[RPBE//rev-vdW-DF2] *SiI3N(CH3)2 → *SiI2N(CH3)2 + *I on TaSi2(10-12) (Si-terminated): transition-state level on the energy profile, with the gas-phase reactant as zero = 0.86 eV
[RPBE//rev-vdW-DF2] the reaction Mo((CH3)3CN)2(N(CH3)2)2* → Mo(CH3C(CH2)(CH3)N)((CH3)3CN)(N(CH3)2)2* + H* on Mo(110) precovered with 9.1 O per nm², 1.75 nm² cell: transition-state level on the energy profile, with the gas-phase reactant as zero = 3.35 eV, ΔETS relative to the clean surface (gas-phase reference for both) = 2.84 eV
[RPBE//rev-vdW-DF2] reaction Ti(N(CH3)2)4* → Ti(N(CH3)2)3* + N(CH3)2* on Si-terminated TiSi(210) (axes b < c < a) (remark: the barrier may be too low, as DFT didn't follow the whole path; the top lies below the separated reactants or products): transition-state level on the energy profile, with the gas-phase reactant as zero = 0.55 eV
[RPBE//rev-vdW-DF2] reaction Ni(acac)2* → Ni(CH3C(O)CHC(CH2)O)(acac)* + H* on Ni/Si-terminated NiSi(111) precovered with 2.6 H per nm², 1.54 nm² cell, acac: acetylacetonate: transition-state level on the energy profile, with the gas-phase reactant as zero = 1.68 eV, ΔETS relative to the clean surface (gas-phase reference for both) = 0.95 eV
[rev-vdW-DF2] the reaction HCOOH* → HCOO* + H* on Ru(0001) precovered with 1.3 (EtCp) per nm², 1.59 nm² cell (remark: this method missed its lab check on clean surfaces' barriers; any barrier to entering the layer is left out): transition-state level on the energy profile, with the gas-phase reactant as zero = -0.60 eV
[optB88-vdW//rev-vdW-DF2] bond scission step SiI3N(C(CH3)(NCH3))(CH3)* → SiI2N(C(CH3)(NCH3))(CH3)* + I* on the Si termination of CoSi2(111) (remark: the same calculation in rev-vdW-DF2 missed its lab check): transition-state level on the energy profile, with the gas-phase reactant as zero = -0.65 eV
[RPBE//rev-vdW-DF2] *SiHBr3 → *SiHBr2 + *Br on NbSi2(10-12) (Si-terminated) (remark: a lower path, on which other bonds change too, may exist; further bonds break past the saddle): transition-state level on the energy profile, with the gas-phase reactant as zero = 0.74 eV
[optB88-vdW//rev-vdW-DF2] reaction Rh(acac)(cod)* → Rh(CH3C(O)CHC(CH2)O)(cod)* + H* on Rh(111) precovered with 2.5 CH3 per nm², 1.57 nm² cell, acac: acetylacetonate, cod: 1,5-cyclooctadiene (remark: the same calculation in rev-vdW-DF2 missed its lab check on clean surfaces' barriers; the search may have missed a lower arrangement of the layer; any barrier to entering the layer is left out): transition-state level on the energy profile, with the gas-phase reactant as zero = -2.53 eV
[rev-vdW-DF2] elementary step SiI3N(C(CH3)(NCH3))(CH3)* → SiI3* + Me-amd* over Ni-terminated δ-Ni2Si(100) in the b < a < c setting, Me-amd: N,N'-dimethylacetamidinate (remark: this method missed its lab check; the path may rise further; only an estimate, as no saddle converged; further bonds break past the saddle): transition-state level on the energy profile, with the gas-phase reactant as zero = -1.90 eV
[RPBE//rev-vdW-DF2] SiClI3* dissociation into SiI3* and Cl* on the Si-terminated C49-TiSi2(021) surface (a < c < b) (remark: the path may rise further; only an estimate, as no saddle converged; further bonds break past the saddle): transition-state level on the energy profile, with the gas-phase reactant as zero = 0.72 eV
[rev-vdW-DF2] SiO* → O* + Si* on Al/Ir-terminated IrAl(110) (remark: this method missed its lab check; only an estimate, as no saddle converged): transition-state level on the energy profile, with the gas-phase reactant as zero = -2.36 eV
[r²SCAN+rVV10//rev-vdW-DF2] AlCl2I* → AlClI* + Cl* on Al/Ni-terminated NiAl(110) (remark: the same calculation in rev-vdW-DF2 missed its lab check): transition-state level on the energy profile, with the gas-phase reactant as zero = -1.49 eV
[RPBE//rev-vdW-DF2] SiI3N(CH3)2* → N(CH3)2* + SiI3* on Si-terminated tetragonal WSi2(112) (remark: only an estimate, as no saddle converged; further bonds break past the saddle): transition-state level on the energy profile, with the gas-phase reactant as zero = 0.70 eV
[r²SCAN+rVV10//rev-vdW-DF2] reaction Cu(hfac)2* → Cu(hfac)* + hfac* on Al-terminated θ-CuAl2(001) precovered with 2.7 CH3 per nm², 1.83 nm² cell, hfac: hexafluoroacetylacetonate (remark: the same calculation in rev-vdW-DF2 missed its lab check on clean surfaces' barriers; the saddle has no imaginary mode on a rigid slab; the surface itself rearranges): transition-state level on the energy profile, with the gas-phase reactant as zero = -6.29 eV, ΔETS relative to the clean surface (gas-phase reference for both) = -0.33 eV
[RPBE//rev-vdW-DF2] elementary step SiH3Cl* + * → SiH2Cl* + H* on Cu(111): transition-state level on the energy profile, with the gas-phase reactant as zero = 0.47 eV
[optB88-vdW//rev-vdW-DF2] MoO2Cl2* → MoO2Cl* + Cl* on H-precovered, Si-terminated tetragonal MoSi2(112) (7.3 H/nm²), lateral cell area: 1.24 nm² (remark: the same calculation in rev-vdW-DF2 missed its lab check on clean surfaces' barriers; the surface itself rearranges; the layer rearranges into a higher form than its reference, and a lower one may exist): transition-state level on the energy profile, with the gas-phase reactant as zero = -2.76 eV, ΔETS relative to the clean surface (gas-phase reference for both) = 0.04 eV
[optB88-vdW//rev-vdW-DF2] elementary step *CH3Cl → *CH3 + *Cl over Sc/Si-terminated ScSi(010) (lattice parameters ordered c < a < b) (remark: the same calculation in rev-vdW-DF2 missed its lab check): transition-state level on the energy profile, with the gas-phase reactant as zero = -0.59 eV
[rev-vdW-DF2] *CH3CCH → *CH2CCH + *H on RuAl(100) (Al-terminated) (remark: this method missed its lab check): transition-state level on the energy profile, with the gas-phase reactant as zero = -0.18 eV
[rev-vdW-DF2] reaction Ir(C2H4)2(Cp)* → Ir(cyclo[CCHCHCHCH])(C2H4)2* + H* on Si-terminated IrSi(011) (axes b < a < c) (remark: this method missed its lab check): transition-state level on the energy profile, with the gas-phase reactant as zero = -0.58 eV
[optB88-vdW//rev-vdW-DF2] the reaction O2* → 2 O* on Ir(111) precovered with 3.1 acac per nm², 1.61 nm² cell, acac: acetylacetonate (remark: the same calculation in rev-vdW-DF2 missed its lab check on clean surfaces' barriers; the layer has a lower arrangement that the search missed; the barrier may be far too high, as the path may not begin at the reactant's lowest pose; counts from the reactant's rearranged layer; the top may be too high, as its layer is in a higher form than the reactant's; the search may have missed a lower arrangement of the layer; any barrier to entering the layer is left out): transition-state level on the energy profile, with the gas-phase reactant as zero = -1.22 eV
[rev-vdW-DF2] CoSi(100) surface reaction SiCl3N(C(CH3)(NCH(CH3)2))(CH(CH3)2) → SiCl2N(C(CH3)(NCH(CH3)2))(CH(CH3)2) + Cl (Co/Si termination, all species adsorbed) (remark: this method missed its lab check): transition-state level on the energy profile, with the gas-phase reactant as zero = -0.37 eV